compound, symmetry, method, heat of formation [eV atom⁻¹]
Ca1 K2 Mg1 P2, Ibam, r2SCAN+rVV10, -0.88